First-principles data

formula & symmetry & case & functional & remark & result \\
\hline
In & R$\bar{3}$m, No. 166 & - & GGA-PBEsol & doubtful: the k-mesh, or the interpolation on it, may be too coarse & average nearest-neighbor distance 3.158 Å; cell length a 3.527 Å; lattice constant c 7.242 Å; ⟨d⟩ from the In site to its 6 NNs 3.158 Å \\
As$_2$GaIn$_2$P & Cm, No. 8 & +2% biaxial strain parallel to (001), zero out-of-plane strain & GGA-PBEsol & - & average nearest-neighbor distance 2.490 Å; shortest center-to-vertex distance in the Ga coordination polyhedron 2.390 Å; longest Ga bond length in the first coordination shell 2.521 Å \\